Crystal & Symmetry & Case & Method & Result \\
\hline
CaCs₂H₄ & I4/mmm, No. 139 & gap: HSE06 & the Bethe-Salpeter equation (on r2SCAN's bands) & Bethe-Salpeter binding energy Eb of the first singlet exciton 0.860 eV; energy of the first bright exciton relative to the lowest singlet exciton 0.000 meV; splitting between the lowest singlet and the first non-dark singlet 0.000 meV; total oscillator strength of the lowest bright exciton 2.83 per nm³; first bright exciton's oscillator strength in its most strongly absorbed polarisation 4.2 per nm³; energy of the lowest singlet exciton relative to the lowest triplet 320.1 meV \\
BaW₂O₉Te & Pnma, No. 62 & gap: HSE06 & the Bethe-Salpeter equation (on r2SCAN's bands) & Bethe-Salpeter binding energy Eb of the first singlet exciton 1.024 eV; energy of the first bright exciton relative to the lowest singlet exciton 508 meV; splitting between the lowest singlet and the first non-dark singlet 7 meV; total oscillator strength of the lowest bright exciton 0.42 per nm³; first bright exciton's oscillator strength in its most strongly absorbed polarisation 0.6 per nm³; energy of the lowest singlet exciton relative to the lowest triplet 209.5 meV \\
dimorphite (tetraarsenic trisulfide) & - & - & the Bethe-Salpeter equation (on r2SCAN's bands) & Bethe-Salpeter binding energy Eb of the first singlet exciton 0.627 eV; energy of the first bright exciton relative to the lowest singlet exciton 322 meV; splitting between the lowest singlet and the first non-dark singlet 322 meV; total oscillator strength of the lowest bright exciton 0.14 per nm³; first bright exciton's oscillator strength in its most strongly absorbed polarisation 0.4 per nm³; energy of the lowest singlet exciton relative to the lowest triplet 192.3 meV \\
Sr4Zr3O10 & Pbca & - & the Bethe-Salpeter equation (on r2SCAN's bands) & Bethe-Salpeter binding energy Eb of the first singlet exciton 0.564 eV; energy of the first bright exciton relative to the lowest singlet exciton 143 meV; splitting between the lowest singlet and the first non-dark singlet 24 meV; energy of the lowest singlet exciton relative to the lowest triplet 21.2 meV \\